- (001)-oriented orthorhombic FeCoNi3 surface (Cmcm, No. 63), 3.5 Å film: HSE06 hybrid DFT calculated VBM–CBM gap 0.0 eV
- tetragonal Zr2AuGe2 (P4/mbm, No. 127): HSE06 hybrid DFT calculated VBM–CBM gap 0.0 eV
- (11-20)-oriented hexagonal ordered Zr2CTe0.5Se0.5 surface (P-6m2, No. 187), 6.9 Å film: HSE06 hybrid DFT calculated VBM–CBM gap 0.0 eV
- (0001)-oriented trigonal YF3 surface (P-3c1, No. 165), 3.5 Å film: HISS+SOC calculated VBM–CBM gap 9.4 eV